Within RPBE, Ba$_4$TiNbSn$_2$O$_{12}$ (I4/mmm, tetragonal) (remark: doubtful: it includes the strain energy of another functional's geometry) is found to have a mixing energy relative to Ba$_2$TiSnO$_6$ and Ba$_2$NbSnO$_6$ in the P4/mmm structure of -11.15 meV atom⁻¹.